Calculated properties

| Crystal | System | Functional | Mean bond length ⟨Hf–F⟩ [Å] | Average Hf–O distance to the coordinated water molecules [Å] | Number of hydrogen bonds accepted from the solute by outer-shell water molecules | Count of accepted hydrogen bonds from outer-sphere water |
|---|---|---|---|---|---|---|
| aqueous [HfF5(H2O)2]⁻ | pentagonal bipyramidal, singlet | B3LYP-D4/C-PCM with 12 explicit outer waters | 2.056 | 2.253 | 4 | 7 |